{"formula": "aluminum nitride AlN", "case": "Y-vacancy pair (Y_Al–Vac_N), charge 0, spin 1/2, about Cs symmetry, nucleus: N with 4 Al at 1.92 to 1.93 Å and 1 Y at 2.85 Å, 2.85 Å from the atom with the most spin", "xc": "PBEsol on HSE06 geometries", "isotropic ¹⁴N hyperfine coupling a [MHz]": 19.2, "axial ¹⁴N hyperfine coupling b (A∥ = a + 2b) [MHz]": 2.11, "quadrupole coupling eQVzz/h of ¹⁴N [MHz]": 0.36, "net spin on the atom (in its Voronoi cell) [electrons]": 0.051}
{"formula": "wurtzite GaN", "sg": "P63mc", "case": "Mn on Ga's site next to Sc on Ga's site, charge +2, spin 1, about Cs symmetry, nucleus: N with 1 Mn at 1.80 Å and 3 Ga at 2.04 Å, 1.8 Å from the atom with the most spin, mean of 2 alike", "xc": "DD-PBE0 on HSE06 geometries", "isotropic ¹⁴N hyperfine coupling a [MHz]": -2.49, "axial ¹⁴N hyperfine coupling b (A∥ = a + 2b) [MHz]": -2.02, "quadrupole coupling eQVzz/h of ¹⁴N [MHz]": 1.12, "net spin on the atom (in its Voronoi cell) [electrons]": -0.042}
{"formula": "h-BN", "case": "C-C pair (C_B–C_B), at the measured lattice, charge +1, spin 1/2, about C2v symmetry, nucleus: N with 2 C at 1.39 Å and 1 B at 1.52 Å, 1.39 Å from the atom with the most spin", "xc": "DD-PBE0 on HSE06 geometries", "isotropic ¹⁴N hyperfine coupling a [MHz]": -13.3, "axial ¹⁴N hyperfine coupling b (A∥ = a + 2b) [MHz]": -3.39, "quadrupole coupling eQVzz/h of ¹⁴N [MHz]": 2.39, "net spin on the atom (in its Voronoi cell) [electrons]": -0.044}